First-principles data

ordered Na0.5Li0.5ScS2 in #156, -4.5% biaxial strain in the (0001) plane by MN15-L -> reciprocal of the direction-averaged inverse hole effective mass 0.534 m0
SeOH2 in #29 by rev-vdW-DF2 (remark: doubtful) -> reciprocal of the direction-averaged inverse hole effective mass 3.544 m0
InB2Al2P5 in #20 by r2SCAN meta-GGA -> reciprocal of the direction-averaged inverse hole effective mass 0.329 m0
HfPtS2Se2 in Cm by r2SCAN+rVV10 (remark: doubtful) -> reciprocal of the direction-averaged inverse hole effective mass 1.330 m0